DFT results

crystal & space group & case & expt. & theory & result \\
\hline
monoclinic ScYTa₂O₈ & C2, monoclinic & - & - & SevenNet-l3i5+D3(BJ) (machine-learned potential) & cell volume per atom 11.7 Å³/atom \\
cubic thallium hexachlorostannate & Fm3̄m, cubic & -3.6% biaxial strain in (001), no Poisson relaxation & - & r2SCAN meta-GGA & ΔE vs. the undeformed cell 10.90 meV atom⁻¹; average in-plane normal stress (+ tensile, − compressive) -1.964 GPa \\
CSi3 & P-4m2 & - & - & GGA-PBEsol & DOS near E_F (about ±0.2 eV) 0.147 states/eV per atom \\
WZ aluminium arsenide & - & - & AlAs (phase not stated): smallest direct gap 3.1 eV (2 K) & GW (G0W0 from PBEsol) & theoretical minimum direct band gap 2.561 eV \\